Formula & Symmetry & System & Functional & Strain along the (110) plane normal [%] \\
\hline
zinc aluminum selenide (ZnAl$_2$Se$_4$) & I$\bar{4}$2m, no. 121 & -1% biaxial strain in the (110) plane & HSE06 & 0.374 \\